Relaxed structures from a DFT study of a free-standing (0001) film of 7 cation layers cut from wurtzite (P63mc) GaN; 2×2 cell, with 3 × (OH⁻ added on the positive face and H⁺ added on the negative face) per 35 Å² cell

They can include metastable forms, forms that only their symmetry keeps from distorting, and reference structures, such as a clean host or a free molecule. Many lattices were held, and may come from another functional. Learned potentials proposed many of the starting structures, and made any amorphous part.

A film (28 Ga, 6 H, 28 N and 3 O atoms), relaxed in r2SCAN+rVV10:
65
Lattice="6.3693 0 0 3.1847 5.516 0 0 0 33.4" pbc="T T F"
H 3.203 1.826 6.983
H 6.358 1.826 6.983
H 7.966 4.609 6.983
N 4.78 4.593 7.94
N 3.186 1.836 8.004
N 6.375 1.836 8.003
N 7.965 4.59 8.003
Ga 1.596 0.838 8.586
Ga 4.781 0.915 8.63
Ga 3.255 3.712 8.587
Ga 6.306 3.712 8.586
N 1.595 0.923 10.544
N 4.78 0.915 10.549
N 3.181 3.67 10.545
N 6.378 3.67 10.544
Ga 3.179 1.839 11.199
Ga 6.381 1.84 11.201
Ga 4.781 4.593 11.183
Ga 7.964 4.583 11.2
N 3.187 1.834 13.142
N 6.371 1.835 13.144
N 4.78 4.593 13.135
N 7.962 4.593 13.143
Ga 1.594 0.913 13.788
Ga 4.779 0.916 13.788
Ga 3.189 3.675 13.782
Ga 6.369 3.675 13.792
N 1.594 0.913 15.734
N 4.778 0.917 15.732
N 3.186 3.674 15.725
N 6.371 3.674 15.741
Ga 3.186 1.839 16.375
Ga 6.37 1.83 16.383
Ga 4.772 4.591 16.383
Ga 7.969 4.595 16.377
N 3.185 1.844 18.317
N 6.369 1.826 18.329
N 4.765 4.588 18.331
N 7.975 4.6 18.322
Ga 6.379 3.678 18.933
Ga 1.609 0.916 18.968
Ga 4.761 0.92 18.983
Ga 3.175 3.664 19.005
N 1.623 0.909 20.91
N 4.746 0.931 20.927
N 6.39 3.683 20.857
N 3.166 3.662 20.983
Ga 6.376 1.843 21.463
Ga 4.801 4.572 21.475
Ga 7.937 4.617 21.581
Ga 3.176 1.83 21.714
N 6.425 1.845 23.329
O 4.93 4.548 23.357
O 7.788 4.692 23.459
N 3.128 1.762 23.718
Ga 1.466 0.785 24.077
Ga 4.95 1.059 24.328
Ga 6.394 3.511 24.284
Ga 3.262 3.531 24.787
N 3.295 5.501 25.306
O 4.922 2.814 25.42
N 7.825 3.313 25.753
H 0.205 0.065 26.319
H 7.602 2.481 26.297
H 7.751 4.081 26.417

A film (28 Ga, 6 H, 28 N and 3 O atoms), relaxed in r2SCAN+rVV10:
65
Lattice="6.3693 0 0 3.1847 5.516 0 0 0 33.5" pbc="T T F"
H 3.196 1.836 7
H 6.353 1.837 7
H 7.958 4.619 7
N 3.179 1.846 8.02
N 6.369 1.846 8.021
N 4.775 4.602 7.959
N 7.959 4.599 8.02
Ga 1.59 0.848 8.604
Ga 4.774 0.925 8.646
Ga 3.248 3.721 8.604
Ga 6.3 3.721 8.605
N 1.59 0.931 10.562
N 4.774 0.925 10.566
N 3.175 3.679 10.561
N 6.373 3.679 10.563
Ga 3.173 1.849 11.218
Ga 6.375 1.848 11.218
Ga 4.774 4.601 11.2
Ga 7.959 4.592 11.218
N 3.183 1.844 13.162
N 6.366 1.841 13.161
N 4.774 4.6 13.153
N 7.96 4.602 13.162
Ga 1.59 0.921 13.805
Ga 4.774 0.924 13.809
Ga 3.184 3.683 13.809
Ga 6.365 3.682 13.803
N 6.367 3.681 15.748
N 1.592 0.924 15.752
N 4.773 0.925 15.755
N 3.182 3.684 15.758
Ga 3.182 1.844 16.406
Ga 6.368 1.843 16.397
Ga 4.78 4.602 16.4
Ga 7.954 4.602 16.4
N 6.369 1.841 18.341
N 4.787 4.604 18.345
N 7.948 4.603 18.347
N 3.182 1.848 18.355
Ga 1.585 0.924 19
Ga 4.782 0.926 18.995
Ga 3.184 3.701 18.974
Ga 6.366 3.668 19.01
N 4.782 0.93 20.941
N 3.184 3.729 20.905
N 1.587 0.924 20.95
N 6.365 3.644 20.967
Ga 3.185 1.89 21.509
Ga 4.787 4.598 21.6
Ga 7.947 4.604 21.581
Ga 6.368 1.808 21.667
N 3.188 1.972 23.401
N 4.819 4.593 23.55
N 7.916 4.604 23.514
N 6.371 1.735 23.708
Ga 1.761 0.905 24.172
Ga 4.612 0.898 24.17
Ga 6.379 3.626 24.23
Ga 3.172 3.76 24.152
O 3.178 0.725 25.576
O 2.914 3.951 25.954
O 6.352 3.657 26.074
H 6.349 5.37 26.056
H 7.263 3.538 26.394
H 3.632 3.613 26.5

A film (28 Ga, 6 H, 28 N and 3 O atoms), relaxed in r2SCAN+rVV10:
65
Lattice="6.3693 0 0 3.1847 5.516 0 0 0 33.5" pbc="T T F"
H 3.196 1.831 6.997
H 6.35 1.83 6.997
H 7.958 4.614 6.997
N 3.178 1.84 8.017
N 6.368 1.84 8.017
N 4.773 4.597 7.955
N 7.958 4.594 8.017
Ga 1.588 0.843 8.6
Ga 4.773 0.92 8.645
Ga 3.247 3.716 8.601
Ga 6.299 3.716 8.6
N 1.588 0.927 10.558
N 4.773 0.92 10.564
N 3.174 3.674 10.559
N 6.372 3.674 10.558
Ga 3.172 1.844 11.214
Ga 6.374 1.844 11.215
Ga 4.774 4.597 11.197
Ga 7.957 4.587 11.214
N 3.18 1.838 13.157
N 6.365 1.839 13.16
N 4.774 4.597 13.15
N 7.956 4.598 13.158
Ga 1.588 0.917 13.804
Ga 4.772 0.92 13.804
Ga 3.182 3.679 13.799
Ga 6.363 3.679 13.807
N 4.77 0.921 15.749
N 3.178 3.678 15.743
N 1.587 0.918 15.751
N 6.363 3.678 15.757
Ga 3.179 1.843 16.394
Ga 6.363 1.835 16.4
Ga 4.765 4.595 16.401
Ga 7.962 4.6 16.395
N 3.176 1.848 18.338
N 6.361 1.83 18.347
N 4.756 4.59 18.349
N 7.965 4.605 18.339
Ga 1.599 0.918 18.987
Ga 4.753 0.925 19.002
Ga 3.164 3.669 19.022
Ga 6.371 3.682 18.951
N 1.611 0.906 20.928
N 4.739 0.939 20.948
N 6.384 3.688 20.876
N 3.151 3.668 21
Ga 6.37 1.85 21.484
Ga 4.79 4.567 21.494
Ga 7.925 4.626 21.604
Ga 3.163 1.835 21.729
N 6.424 1.869 23.352
O 4.923 4.52 23.378
O 7.766 4.72 23.491
N 3.118 1.774 23.715
Ga 1.454 0.771 24.052
Ga 4.954 1.053 24.336
Ga 6.425 3.515 24.341
Ga 3.279 3.571 24.805
O 3.321 5.495 25.242
N 4.93 2.786 25.5
N 7.901 3.363 25.79
H 7.753 2.52 26.344
H 5.089 2.791 26.503
H 7.863 4.136 26.453

A film (28 Ga, 6 H, 28 N and 3 O atoms), relaxed in r2SCAN+rVV10:
65
Lattice="6.3693 0 0 3.1847 5.516 0 0 0 33.6" pbc="T T F"
H 3.177 1.826 7.021
H 6.393 1.826 7.02
H 4.784 4.61 7.021
N 3.195 1.836 8.041
N 6.375 1.836 8.041
N 4.785 4.59 8.041
N 7.97 4.593 7.978
Ga 4.785 0.838 8.624
Ga 3.126 3.712 8.625
Ga 6.444 3.712 8.624
Ga 1.6 0.915 8.669
N 1.599 0.916 10.587
N 4.784 0.923 10.582
N 3.198 3.67 10.583
N 6.37 3.67 10.582
Ga 3.2 1.839 11.238
Ga 6.368 1.84 11.238
Ga 4.785 4.583 11.238
Ga 7.968 4.593 11.222
N 3.191 1.834 13.181
N 6.376 1.836 13.182
N 4.784 4.594 13.181
N 7.967 4.594 13.174
Ga 1.598 0.916 13.829
Ga 4.784 0.914 13.827
Ga 3.189 3.675 13.821
Ga 6.378 3.675 13.829
N 1.598 0.916 15.774
N 4.785 0.916 15.774
N 3.192 3.672 15.765
N 6.377 3.675 15.777
Ga 3.191 1.836 16.416
Ga 6.377 1.835 16.426
Ga 4.779 4.593 16.417
Ga 7.974 4.592 16.418
N 3.191 1.834 18.359
N 6.379 1.838 18.377
N 4.773 4.592 18.361
N 7.982 4.592 18.363
Ga 1.609 0.91 19.015
Ga 4.776 0.914 19.009
Ga 3.194 3.66 19.033
Ga 6.376 3.693 18.993
N 6.377 3.72 20.926
N 1.61 0.905 20.963
N 4.775 0.913 20.952
N 3.197 3.639 20.993
Ga 6.378 1.871 21.498
Ga 4.778 4.585 21.636
Ga 7.981 4.592 21.612
Ga 3.193 1.799 21.677
N 6.377 1.942 23.377
N 4.756 4.579 23.606
N 8.015 4.596 23.558
N 3.19 1.732 23.702
Ga 1.437 0.904 24.174
Ga 4.945 0.903 24.162
Ga 6.4 3.715 24.185
Ga 3.189 3.613 24.286
O 6.371 0.708 25.623
O 6.483 3.425 25.994
H 6.369 1.6 26.061
O 2.983 3.341 26.077
H 7.416 3.501 26.274
H 3.283 4.107 26.58

A film (28 Ga, 6 H, 28 N and 3 O atoms), relaxed in r2SCAN+rVV10:
65
Lattice="6.3693 0 0 3.1847 5.516 0 0 0 33.3" pbc="T T F"
H 3.17 1.83 6.983
H 6.386 1.83 6.983
H 4.779 4.615 6.983
N 7.963 4.596 7.941
N 3.188 1.84 8.003
N 6.368 1.84 8.004
N 4.778 4.594 8.003
Ga 4.778 0.842 8.586
Ga 1.594 0.919 8.632
Ga 3.12 3.716 8.586
Ga 6.437 3.716 8.587
N 4.778 0.927 10.545
N 3.192 3.673 10.545
N 6.364 3.674 10.546
N 1.594 0.919 10.551
Ga 3.194 1.844 11.203
Ga 6.362 1.843 11.202
Ga 4.778 4.587 11.202
Ga 7.963 4.597 11.183
N 3.185 1.837 13.146
N 6.371 1.837 13.146
N 4.778 4.596 13.146
N 7.963 4.597 13.137
Ga 1.593 0.918 13.794
Ga 4.778 0.917 13.792
Ga 3.183 3.678 13.791
Ga 6.373 3.678 13.788
N 1.593 0.916 15.74
N 4.777 0.92 15.739
N 3.183 3.676 15.737
N 6.373 3.676 15.732
Ga 3.183 1.838 16.388
Ga 6.371 1.841 16.384
Ga 4.78 4.59 16.379
Ga 7.961 4.597 16.386
N 3.178 1.836 18.336
N 6.375 1.843 18.33
N 4.782 4.579 18.322
N 7.959 4.601 18.332
Ga 1.585 0.895 18.969
Ga 4.783 0.927 18.973
Ga 3.183 3.682 18.973
Ga 6.374 3.678 18.994
N 1.578 0.859 20.904
N 4.789 0.949 20.916
N 3.173 3.688 20.917
N 6.39 3.683 20.957
Ga 3.147 1.835 21.488
Ga 6.411 1.837 21.581
Ga 4.774 4.544 21.637
Ga 7.975 4.635 21.561
N 3.079 1.798 23.38
N 6.456 1.787 23.517
O 8.065 4.789 23.461
N 4.736 4.461 23.598
Ga 4.737 1.107 24.044
Ga 1.628 0.785 24.126
Ga 3.151 3.475 24.36
Ga 6.122 3.41 24.562
O 4.636 2.463 25.447
N 7.844 3.511 25.641
O 2.121 0.531 25.907
H 2.821 1.133 26.191
H 7.843 4.361 26.206
H 7.845 2.743 26.317
